Simulation summary

crystal	symmetry	system	functional	remark	direct multiphonon capture cross-section at 300 K (hole capture at charge -1) [cm²]	direct multiphonon capture cross-section at 150 K (hole capture at charge -1) [cm²]	direct multiphonon capture cross-section at 450 K (hole capture at charge -1) [cm²]	direct multiphonon capture coefficient at 300 K (hole capture at charge -1) [cm³/s]	activation energy of the capture cross-section near 300 K (hole capture at charge -1) [eV]
cubic yttrium sesquioxide	Ia-3	iron-on-yttrium substitution (Fe_Y), 6-coordinate Y site, mean Y–O bond length 2.28 Å, spin-only moments 5 μB (charge 0) and 4 μB (charge -1)	HSE06 + one-dimensional multiphonon theory	the host also self-traps holes; other routes probably dominate; depends on where the coupling is taken; such values missed their lab check badly, and real capture can be far faster	2.2e-22	2.8e-23	3.3e-21	1.5e-15	0.14